## gas-phase ion-pair formation e⁻ + SbCl3(PMe3) → SbCl2(PMe3)⁺ + Cl⁻ + e⁻
PBE0-D3(BJ)//ωB97X-D3(BJ) results
remark: not checked against measurements
thermochemical threshold at 0 K: 5.66 eV

## beta-SiC, substitutional boron on the carbon site next to the carbon vacancy, 3C polytype, charge 0, spin 1/2, about Cs symmetry, nucleus: Si with 2 C at 1.86 to 1.87 Å and 1 B at 1.92 Å, 3.0 Å from the atom with the most spin
PBEsol on HSE06 geometries results
remark: not a gapped ground state in this method
site spin magnetisation (Voronoi-cell integration): 0.063 electrons

## RhAl in Pm-3m, No. 221, substitutional yttrium on the aluminum site
PBEsol on r2SCAN geometries results
remark: not checked against measurements
defect formation energy of dissolved Y, chemical potentials fixed by bulk Y and bulk Al: 1.51 eV

## pristine (100) face of MgO, ordered monolayer of the thiol C6H6S (R-SH → RS* + H*, R = phenyl, H* on a surface anion), 3.79 molecules per nm², 2 per cell
rev-vdW-DF2 results
remark: this kind of calculation missed its lab check; protons moved, so the layer isn't quite the equation's product
monolayer height, measured from the uncoated surface's highest atom to the molecules' highest atom with H omitted: 6.0 Å